First-principles data

The (0001) facet of AgCu8 (R-3) (film thickness 6.3 Å) was studied in r2SCAN, where its mean nearest-neighbour distance equals 2.554 Å, its extent of the slab's atomic coordinates along the surface normal equals 4.203 Å and its minimum interatomic distance equals 2.545 Å.
The (110) facet of PdCd (P4/mmm) (film thickness 8.5 Å) was studied in r2SCAN, where its mean nearest-neighbour distance equals 2.792 Å, its extent of the slab's atomic coordinates along the surface normal equals 6.708 Å and its minimum interatomic distance equals 2.745 Å.